First-principles data

At the r²SCAN+rVV10 level, ZrIr2SnSb2 in P-4m2 shows a ρ of 10.89 g/cm3, a signed distance to the hull of all other phases (positive above) of 85 meV per atom, a cohesion energy of 5.68 eV per atom and a DOS at the Fermi level of 0.24 per eV per atom. At the r2SCAN level, HfTi2C2Sb2 in R-3m shows a ρ of 7.34 g/cm3, a signed distance to the hull of all other phases (positive above) of -8 meV per atom, a cohesion energy of 5.93 eV per atom and a DOS at the Fermi level of 0.20 per eV per atom. At the r2SCAN level, TiO2 in Pc shows a ρ of 4.69 g/cm3 and a cohesion energy of 6.71 eV per atom. When TiO2 (phase not stated) is measured, the density is 4 g/cm³ and the cohesive energy is 6.59 eV per atom (atomization enthalpy at 298 K, from measured heats, thermochemical cycle). According to r2SCAN, Ca3Zn3Sb4 in I-43d has a ρ of 5.42 g/cm3, a signed distance to the hull of all other phases (positive above) of 64 meV per atom and a cohesion energy of 2.78 eV per atom. At the r2SCAN level, GaTiV2N2 in P63/mmc shows a ρ of 6.18 g/cm3, a signed distance to the hull of all other phases (positive above) of -29 meV per atom, a cohesion energy of 5.66 eV per atom and a DOS at the Fermi level of 0.30 per eV per atom. According to r²SCAN+rVV10, rhombohedral RbGeI3 in R3m has a ρ of 4.34 g/cm3, a signed distance to the hull of all other phases (positive above) of 33 meV per atom and a cohesion energy of 2.71 eV per atom. According to r²SCAN+rVV10, CuBe2GaTe4 in I-42m has a ρ of 5.58 g/cm3, a signed distance to the hull of all other phases (positive above) of 18 meV per atom and a cohesion energy of 3.49 eV per atom. According to r²SCAN+rVV10, Pb2Sc7N6 in P6_3/mmc has a ρ of 6.35 g/cm3, a signed distance to the hull of all other phases (positive above) of 60 meV per atom, a cohesion energy of 6.12 eV per atom and a DOS at the Fermi level of 0.22 per eV per atom. At the r2SCAN level, ErPdSb in F-43m shows a ρ of 9.49 g/cm3 and a signed distance to the hull of all other phases (positive above) of -165 meV per atom. According to r²SCAN+rVV10, Mg2Zn16P6Se9 in F222 has a ρ of 4.88 g/cm3 and a cohesion energy of 2.91 eV per atom. According to r²SCAN+rVV10, NaCr4Ru(CO)20(C2HNF2)3(CN)F2 in P1 has a ρ of 2.14 g/cm3, a signed distance to the hull of all other phases (positive above) of 509 meV per atom and a cohesion energy of 5.46 eV per atom. At the r2SCAN level, Li3Pd2H3 in Pmmm shows a ρ of 4.71 g/cm3, a cohesion energy of 2.88 eV per atom and a DOS at the Fermi level of 0.164 per eV per atom.